First-principles data

compound	symmetry	system	theory	remark	result
RuIr2NbO8	Imm2	+1.5% shear strain between [100] and [010]	RPBE	-	density of states within about 0.4 eV of the Fermi energy 0.409 states/eV per atom
Sc2GaAlO6	P-6m2	-	DFT-PBEsol	-	electron effective mass 0.54 m₀
Ga1 In1 Se1 Te1	Fmmm, no. 69	-0.75% uniaxial strain along [010]	DFT-PBEsol	-	average volume per atom 26.7 Å3/atom
Ge1 Sb2 Se1 Te3	-	two-dimensional crystal, -1.2% biaxial strain in its plane	DFT-r2SCAN	doubtful	ionization potential (IP) 4.94 eV